Computed values

crystal & theory & remark & result \\
\hline
P63/mmc Zn(10-10) on Pnma CuSbS2(001) & r²SCAN+rVV10 with HSE06 band edges & this method failed a lab check: a barrier's change between two metals on one substrate & electron barrier 0.684 eV; hole barrier 0.956 eV \\
TiAl$_3$(001) [I4/mmm]/Gd$_3$GaO$_6$(110) [Cmc2$_1$] stack & r²SCAN+rVV10 with HSE06 band edges & this method failed a lab check: a barrier's change between two metals on one substrate; 4f levels left out & electron barrier 1.73 eV; hole barrier 3.59 eV \\
NbN(10$\bar{1}$0) [P$\bar{6}$m2]/GeAsSe(001) [Pnna] stack & r²SCAN+rVV10 with HSE06 band edges & this method failed a lab check: a barrier's change between two metals on one substrate & electron barrier 1.72 eV; hole barrier 0.560 eV \\
Fm-3m Co2MnSi(110) on Fm-3m Ba2MgWO6(110) & r²SCAN+rVV10 with HSE06 band edges & this method failed a lab check: a barrier's change between two metals on one substrate & electron barrier 0.233 eV; hole barrier 4.06 eV \\
Os(0001) [P6$_3$/mmc]/As$_2$S$_3$(010) [P2$_1$/c] stack & r²SCAN+rVV10 with HSE06 band edges & this method failed a lab check: a barrier's change between two metals on one substrate & electron barrier 1.40 eV; hole barrier 1.31 eV \\
monolayer InSe on W(111) & r²SCAN+rVV10 with HSE06 band edges & the sheet didn't stay whole; this method failed a lab check: a barrier's change between two contacts, against spectra & electron barrier 0.949 eV; hole barrier 1.46 eV \\
Ag(110) [Fm$\bar{3}$m]/LaInO$_3$(100) [Pnma] stack & r²SCAN+rVV10 with HSE06 band edges & this method failed a lab check: a barrier's change between two metals on one substrate & electron barrier 1.64 eV; hole barrier 2.71 eV \\
Y$_2$C(10$\bar{1}$4) [R$\bar{3}$m]/ScAlN$_2$(010) [Pmc2$_1$] [wurtzite (10-10)] stack & r²SCAN+rVV10 with HSE06 band edges & this method failed a lab check: a barrier's change between two metals on one substrate & electron barrier 1.08 eV; hole barrier 3.13 eV \\
AgMg(110)/fluorite-structured SrF$_2$(111) interface & r²SCAN+rVV10 with HSE06 band edges & - & electron barrier 2.30 eV \\
Au(111) [Fm$\bar{3}$m]/ScAl$_3$N$_4$(010) [Cm] [wurtzite (11-20)] stack & r²SCAN+rVV10 with HSE06 band edges & this method failed a lab check: a barrier's change between two metals on one substrate & electron barrier 2.81 eV; hole barrier 2.23 eV \\
Rh on Cd2SeTe(001) & r²SCAN with HSE06 band edges & this method failed a lab check: a barrier's change between two contacts on one III–V crystal; this method failed a lab check: a barrier's change between two nitrides or other such compounds on Si or Ge & electron barrier 0.222 eV; hole barrier 0.874 eV \\
CuZn(110)/antifluorite-structured Na$_2$O(111) interface & r²SCAN+rVV10 with HSE06 band edges & - & electron barrier 2.55 eV \\